DFT results

[r2SCAN+rVV10] V2W2Ru [I4/mmm], partner: MgO(001): r2SCAN+rVV10 work of adhesion to MgO(001) = 2.59 J m-2